Simulation summary

Within HSE06, Na4ZnP2 in R-3m (remark: doubtful: it includes the strain energy of another functional's geometry) is found to have a formation energy from the elements of -0.43 eV/atom.

HfZrCN in P4mm was studied in HSE06 (remark: doubtful: it includes the strain energy of another functional's geometry), where its formation energy from the elements equals -1.53 eV/atom.

Within vdW-DF2, TaZrAl4 in F-43m is found to have a formation energy from the elements of -0.35 eV/atom.

CaYCu2Sn2 in P-3m1 was studied in rev-vdW-DF2, where its formation energy from the elements equals -0.48 eV/atom.

Pd7Ge in No. 225 was studied in PET-OMAD-S (machine-learned potential), where its formation energy from the elements equals -0.21 eV/atom.

ScHfAl4 in No. 216 was studied in HSE06 (remark: doubtful: it includes the strain energy of another functional's geometry), where its formation energy from the elements equals -0.51 eV/atom.

Cd5Zn2Se2Te5 in No. 160 was studied in PBEsol, where its formation energy from the elements equals -0.40 eV/atom.

Within r2SCAN, Ni6RhCo in P4/mmm (remark: doubtful: it includes the strain energy of another functional's geometry) is found to have a formation energy from the elements of 0.02 eV/atom.

WSn4C5 in No. 156 was studied in r2SCAN+rVV10, where its formation energy from the elements equals 0.77 eV/atom.

AgTlRuF6 in No. 216 was studied in r2SCAN, where its formation energy from the elements equals -1.79 eV/atom.

Within PBEsol, ZnCuHf2O6 in No. 146 is found to have a formation energy from the elements of -2.45 eV/atom.

Cs3CrO8 in No. 121 was studied in PBEsol, where its formation energy from the elements equals -1.25 eV/atom.

HfTiAsP in No. 186 was studied in OFR2, where its formation energy from the elements equals -1.24 eV/atom.

Within MACE-MPA-0 (machine-learned potential), La3Mg5ScGa6 in No. 22 is found to have a formation energy from the elements of -0.47 eV/atom.

IrPtNi2Al4 in No. 107 was studied in TM (remark: doubtful: it includes the strain energy of another functional's geometry), where its formation energy from the elements equals -0.76 eV/atom.

Within PBEsol, In3Al5Sb7As in No. 160 is found to have a formation energy from the elements of -0.10 eV/atom.